Computed values

crystal; case; theory; remark; energy change on absorbing one nitrogen atom from NH3 gas, leaving 3/2 H2 in the gas phase (negative if energy is released) [eV]; energy relative to the N adatom [eV]
subsurface N_i in Ir(111); 1.7 N nm⁻², minimum-energy subsurface site no deeper than 2.15 Å; BEEF-vdW on rescaled rev-vdW-DF2 geometries; the same calculation in rev-vdW-DF2 missed its lab check on pure metals; 2.65; 1.92